DFT results

formula  system  method  remark  E_mix (reference: Ga2TeSe and Al2TeSe sheets of the same type) [meV per atom]
Ga7AlTe4Se4  2D sheet  DFT-PBE  doubtful: it includes the strain energy of another functional's geometry  -9.580